DFT results

Calculations on Ti2CuAl (P4/mmm) with PBEsol yield a DOS near EF (about ±0.2 eV) of 0.873 states/eV per atom, a mean magnitude of the group velocity on the Fermi surface of 2.706 10⁵ m/s, a modulus of rigidity (Hill average) of 64.29 GPa, an E_VRH of 165.7 GPa, a C11 of 183.4 GPa and a C12 of 91.73 GPa.
Calculations on Heusler AlCu2Hf (Fm-3m) with r2SCAN yield a DOS near EF (about ±0.2 eV) of 0.277 states/eV per atom and a mean magnitude of the group velocity on the Fermi surface of 8.276 10⁵ m/s.
Calculations on KS3Ta (Pm-3m) with PBEsol yield a DOS near EF (about ±0.2 eV) of 0.357 states/eV per atom.
With revPBE, we obtain for bcc Ta (at 1.5 GPa) a DOS near EF (about ±0.2 eV) of 1.290 states/eV per atom, a mean magnitude of the group velocity on the Fermi surface of 6.161 10⁵ m/s, an orientationally averaged unscreened plasma frequency of 9.118 eV and a ρ0λ averaged over transport directions of 4.117 10⁻¹⁶ Ω m². In experiments on Ta (Im-3m) at ambient pressure, the plasma energy is 6.2 eV.
Calculations on CSiW2 (P-6m2) with PBEsol yield a DOS near EF (about ±0.2 eV) of 0.324 states/eV per atom, a mean magnitude of the group velocity on the Fermi surface of 4.887 10⁵ m/s, a modulus of rigidity (Hill average) of 177.2 GPa, an E_VRH of 444.4 GPa, a C11 of 461.6 GPa and a C12 of 191.6 GPa.
With LDA, we obtain for HfTaCN (P4/mmm) a DOS near EF (about ±0.2 eV) of 0.304 states/eV per atom and a mean magnitude of the group velocity on the Fermi surface of 9.246 10⁵ m/s.
Calculations on WC-type NW (on the lattice of WC) with LDA yield a DOS near EF (about ±0.2 eV) of 0.483 states/eV per atom and a mean magnitude of the group velocity on the Fermi surface of 7.239 10⁵ m/s.
With r2SCAN, we obtain for hexagonal B2V a DOS near EF (about ±0.2 eV) of 0.382 states/eV per atom, a mean magnitude of the group velocity on the Fermi surface of 5.101 10⁵ m/s, an orientationally averaged unscreened plasma frequency of 6.146 eV, a ħω_p,ab of 5.793 eV, a Drude plasma energy ħω_p along the c axis of 6.798 eV and a ρ0λ averaged over transport directions of 7.257 10⁻¹⁶ Ω m².
Calculations on MoSi3C4 (P3m1) with SCAN yield a DOS near EF (about ±0.2 eV) of 0.158 states/eV per atom.
Calculations on CaGa (Cmcm) with PBEsol yield a DOS near EF (about ±0.2 eV) of 0.489 states/eV per atom, a mean magnitude of the group velocity on the Fermi surface of 5.284 10⁵ m/s, an orientationally averaged unscreened plasma frequency of 4.218 eV and a ρ0λ averaged over transport directions of 17.93 10⁻¹⁶ Ω m².
With LDA, we obtain for Al2AsP (R-3m) a DOS near EF (about ±0.2 eV) of 0.320 states/eV per atom, a mean magnitude of the group velocity on the Fermi surface of 7.207 10⁵ m/s, a modulus of rigidity (Hill average) of 49.63 GPa, an E_VRH of 128.0 GPa, a C11 of 164.7 GPa and a C12 of 64.55 GPa.
With PBEsol, we obtain for Ga2Y (P6/mmm) a DOS near EF (about ±0.2 eV) of 0.418 states/eV per atom, a mean magnitude of the group velocity on the Fermi surface of 6.321 10⁵ m/s, a modulus of rigidity (Hill average) of 58.74 GPa, an E_VRH of 142.0 GPa, a C11 of 190.1 GPa and a C12 of 54.81 GPa.